With rVV10, we obtain for trigonal HfZr2Se3Te3 (space group P31m, no. 157) an average DOS within approximately ±0.4 eV of the Fermi level of 0.274 states/eV per atom, a shear modulus (VRH average) of 19.71 GPa, a Young's modulus E in the Hill approximation of 48.88 GPa, a Γ-point frequency of the computational cell's topmost phonon branch of 216.6 cm⁻¹, a mixing energy relative to ZrSeTe and HfSeTe in the P3m1 structure of -0.116 meV/atom and a ν_VRH of 0.240. With OFR2, we obtain for monoclinic BaSrPtI (barium strontium platinum iodide) (space group P21/m, no. 11) an average DOS within approximately ±0.4 eV of the Fermi level of 0.448 states/eV per atom. Calculations on orthorhombic La-Sc-Pt-Zn compound LaScPt2Zn (space group F222, no. 22) with DFT (PBEsol) yield an average DOS within approximately ±0.4 eV of the Fermi level of 0.685 states/eV per atom. Calculations on tetragonal Ti-Ru-Fe-Al compound TiRuFeAl (space group I-4m2, no. 119) with vdW-DF-cx yield an average DOS within approximately ±0.4 eV of the Fermi level of 0.954 states/eV per atom, a spin polarization near the Fermi level of -40.10 % and a largest local spin magnetic moment μ_spin of 0.714 Bohr magnetons. With r2SCAN meta-GGA, we obtain for orthorhombic Pt2B (platinum boride) (space group Pnnm, no. 58) an average DOS within approximately ±0.4 eV of the Fermi level of 0.270 states/eV per atom and a Γ-point frequency of the computational cell's topmost phonon branch of 585.1 cm⁻¹. With rVV10, we obtain for Cu2VS4 (space group P-42m) an average DOS within approximately ±0.4 eV of the Fermi level of 0.664 states/eV per atom. With r2SCAN meta-GGA, we obtain for triclinic InGa5N4As2 (space group P1, no. 1) an average DOS within approximately ±0.4 eV of the Fermi level of 0.037 states/eV per atom. Calculations on Al2B5N6P (space group R3m) with r2SCAN+SOC yield an average DOS within approximately ±0.4 eV of the Fermi level of 0.030 states/eV per atom. With DFT (PBEsol), we obtain for tetragonal BaSr3Ni4Si4 (barium strontium nickel silicide) (space group I4mm, no. 107) an average DOS within approximately ±0.4 eV of the Fermi level of 0.691 states/eV per atom, a shear modulus (VRH average) of 20.03 GPa, a Young's modulus E in the Hill approximation of 48.67 GPa, a Γ-point frequency of the computational cell's topmost phonon branch of 360.7 cm⁻¹, a mixing energy relative to BaNiSi and SrNiSi in the P4/nmm structure of -0.062 meV/atom and a ν_VRH of 0.215. Calculations on tetragonal V3Ta2MoC6 (vanadium tantalum molybdenum carbide) (space group P4mm, no. 99) with r2SCAN+SOC yield an average DOS within approximately ±0.4 eV of the Fermi level of 0.470 states/eV per atom. With r2SCAN+rVV10, we obtain for NiPtCu2 (space group C2/m) an average DOS within approximately ±0.4 eV of the Fermi level of 0.727 states/eV per atom, a spin polarization near the Fermi level of -42.49 % and a largest local spin magnetic moment μ_spin of 0.495 Bohr magnetons. With DFT (PBEsol), we obtain for monoclinic Hf-Ta-Pd compound HfTaPd10 (space group C2/m, no. 12) an average DOS within approximately ±0.4 eV of the Fermi level of 0.524 states/eV per atom.